| compound | system | method | remark | result |
|---|---|---|---|---|
| the aqueous cleavage of the Nb-O bond of NbO(OH)2-ONbO(OH)2 (a cluster model of Nb2O5) by H3PO4 | 3 further explicit waters, etchant at 1 mol/L, a path on which the metal first binds the new group | ωB97M-V/SMD//B3LYP-D4 | this method missed its lab check; rough, as its top isn't a saddle; the metal has fewer neighbors than in many solids, so may react far more easily than its film; the metal may hold too few waters; ωB97M-V's barriers on metals are below measured ones; forms with a further bridge, which can be much lower, were left out | Gibbs free energy barrier at 25 °C (largest rise from the reactants or any preceding minimum) 41.9 kJ/mol; base-10 logarithm of the per-bond Eyring rate in s⁻¹ at 25 °C and an etchant concentration of 1 mol L⁻¹ 5.4 |
| amorphous InGaZnO_x (In/Ga/Zn molar ratio 1/2/1) | O atom (bonded to 2 In and 2 Ga; 3.96 Å from the defect) at interstitial H (charge -1; as a hydroxyl; nearest metals Ga at 2.4 Å, In at 2.5 Å, Ga at 2.8 Å, Ga at 2.9 Å and In at 3.0 Å) | LAK on r2SCAN geometries | such values missed their lab check; a learned potential made the glass; it may ionize in a larger cell; metals trap two of the electrons, and in HSE06 such forms are almost never as stable as charge +1; includes a lasting rearrangement of the glass | oxygen-17 quadrupolar coupling C_Q 3.07 MHz |
| HfO2 in the tetragonal P42/nmc structure with Sc replacing 12.5% of the cations, charge-balanced by vacancies on 3.12% of the O sites | in-plane cell vectors of the polar phase's (111) plane scaled by +2% biaxial strain, own orientation of lowest energy, one special quasi-random Hf28Sc4O62 cell | r2SCAN+rVV10 | not checked against measurements; the tetragonal cell is distorted, and is tetragonal only on average | orientationally averaged ε_∞ 4.65 |
| aqueous half-reaction [MoO(OH)4]⁻ + H2O + H⁺ + e⁻ ⇌ [Mo(OH)5(H2O)]⁻ | - | ωB97M-V/C-PCM//B3LYP-D4 with no outer waters | the same calculation in ωB97M-V/SMD missed its lab check | standard electrode potential vs SHE -0.85 V |